- K<sub>2</sub>Mg<sub>2</sub>SbAs (space group #15), sulfur at the arsenic position (SAs), site fraction 1/4: r²SCAN unit-cell parameter a 9.393 Å, lattice parameter b 16.11 Å, cell length c 6.648 Å, ⟨d⟩ from the doped site to its 4 NNs 2.623 Å, relative change in volume per atom 1.244 %
- TiMoN<sub>2</sub> (space group #194): GGA-PBE DOS within ~0.2 eV of E<sub>F</sub> 0.608 states/eV per atom